Calculated properties

formula; symmetry; system; method; average nearest-neighbour interatomic distance [Å]; extent of the slab's atomic coordinates along the surface normal [Å]; shortest interatomic distance [Å]
IrBa6O2(010); C2/m, #12; 4.4-Å-thick slab; r2SCAN; 2.483; 3.053; 2.386
NaCuF3; Pnma; (100) surface, 5.6 Å film; HSE06; 1.950; 4.659; 1.839
MoTa(100); C2/m, #12; 15.9-Å-thick slab; r2SCAN; 2.702; 14.43; 2.613
Hf4AuZnC2; P-6m2; (11-20) surface, 6.5 Å film; r2SCAN; 2.265; 4.890; 2.098
KNOF2(100); Pnma, #62; 6.9-Å-thick slab; r2SCAN; 1.723; 6.468; 1.130
Ni2LaGeN(100); Cmcm, #63; 5.5-Å-thick slab; r2SCAN; 2.084; 3.778; 1.755
Li2KSbSe4(100); I-42m, #121; 7.0-Å-thick slab; HSE06; 2.603; 6.403; 2.450
Lu2Te3(001); Fddd, #70; 18.9-Å-thick slab; HSE06; 2.976; 17.30; 2.894
TiSi2-type Al2Ru(001); -; 11.0-Å-thick slab; r2SCAN; 2.559; 8.927; 2.506
CdBaOPo(11-20); P6_3mc, #186; 4.5-Å-thick slab; HSE06; 2.336; 3.318; 2.072
SrTe2(100); I4/mcm, #140; 3.5-Å-thick slab; HSE06; 2.975; 1.765; 2.789
BiInO4(100); Cmmm, #65; 10.2-Å-thick slab; r2SCAN; 2.085; 9.432; 2.022
Ir4TiSc3(110); P4/mmm, #123; 4.4-Å-thick slab; r2SCAN; 2.628; 2.370; 2.504
chalcopyrite BeGeN2(110); -; 4.4-Å-thick slab; HSE06; 1.687; 3.012; 1.608
HgNa2K2As2(11-20); R-3m, #166; 8.0-Å-thick slab; HSE06; 2.827; 6.116; 2.471
Cu2Nb(11-20); P6/mmm, #191; 10.6-Å-thick slab; r2SCAN; 2.499; 8.597; 2.422